Calculated properties

## OH-functionalized amorphous SiO2 at 4.1 OH/nm², etch step (*O)2SiF2 + H2O(g) + H2O(g) → (*O)SiF2(OH) + *OH + H2O(g) (H2O breaking the Si-O back bond, with a second H2O as the proton's relay; once the site has reacted with 1 HF), reacting Si: initial d(Si-F) = 1.57, 1.58 Å, d(Si-O) = 1.60, 1.61 Å, 1.61 Å bond broken, 1.45 nm² supercell
HSE06-D3(BJ)//r2SCAN+rVV10 with a CCSD(T) cluster correction results
remark: r2SCAN+rVV10 missed its lab check on barriers; one patch of a glass that a learned potential made; one site of one small amorphous model; the surface is metastable, as it has a lower form
activation barrier (from the adsorbed state): 1.15 eV
transition-state energy (relative to the separated reactants): -0.21 eV
overall barrier (largest rise from any state to a later one, desorption included): 1.15 eV